{"compound": "tetragonal Cu5Au4Ni (110)", "space_group": "P4/mmm", "system": "film 4.1 angstroms in thickness", "method": "DFT-HSE06", "remark": "doubtful", "work function [eV]": 4.96}
{"compound": "orthorhombic AlPtSc (001)", "space_group": "Pnma", "system": "film 15.0 angstroms in thickness", "method": "HSE12s+SOC", "work function [eV]": 3.57}
{"compound": "TaMo3S4Se4", "system": "Te substituting for S (site 2 of 4) in a sheet, 1 in 12", "method": "r2SCAN+SOC", "remark": "doubtful", "work function [eV]": 5.46}
{"compound": "Hf4SbAsP2", "space_group": "P-6m2", "system": "(11-20) surface, 3.7 Å film", "method": "rev-vdW-DF2", "work function [eV]": 4.83}
{"compound": "hexagonal Cu3Si (tricopper silicide)", "space_group": "P63/mmc", "system": "(0001) facet, film 6.1 angstroms in thickness", "method": "DFT-HSE06", "remark": "doubtful", "work function [eV]": 4.91}
{"compound": "orthorhombic Al6Ir5 (001)", "space_group": "Immm", "system": "film 19.0 angstroms in thickness", "method": "r2SCAN+rVV10", "remark": "doubtful: the k-mesh, or the interpolation on it, may be too coarse", "work function [eV]": 4.88}
{"compound": "monoclinic Al3Cu2Sr4 (110)", "space_group": "C2/m", "system": "film 11.7 angstroms in thickness", "method": "DFT-PBEsol", "work function [eV]": 2.54}
{"compound": "orthorhombic GaRuMg (100)", "space_group": "Amm2", "system": "film 14.7 angstroms in thickness", "method": "mBEEF", "work function [eV]": 4.27}
{"compound": "CrB-type SrGe", "space_group": "Cmcm", "system": "(001) surface, 6.2 Å film", "method": "DFT (LDA)", "work function [eV]": 3.17}
{"compound": "trigonal Ag3Pd2Mg4 (10-10)", "space_group": "P-3m1", "system": "film 11.7 angstroms in thickness", "method": "DFT-PBEsol", "work function [eV]": 3.97}
{"compound": "orthorhombic NiPt5GeSi2 (010)", "space_group": "Amm2", "system": "film 5.8 angstroms in thickness", "method": "r2SCAN+rVV10", "work function [eV]": 5.28}
{"compound": "ordered GeS0.25Se0.75", "system": "substitutional B on the Ge site (BGe) (site 3 of 4) in a sheet, sublattice concentration 1/16", "method": "DFT (LDA)", "work function [eV]": 3.91}